crystal & theory & remark & k_hop per path along the easiest direction (T = 25 °C) [s⁻¹] & k_hop per path along the easiest direction (T = 100 °C) [s⁻¹] & k_hop per path along the easiest direction (T = 250 °C) [s⁻¹] & k_hop per path along the easiest direction (T = 400 °C) [s⁻¹] \\
\hline
Cu adatom on Cu(111), 1.5% biaxial tension & transition-state theory on r2SCAN+rVV10 & not checked against measurements; only a scale, as the barrier is under 3 kT & 1.8e+11 & 2.9e+11 & 5e+11 & 6.9e+11 \\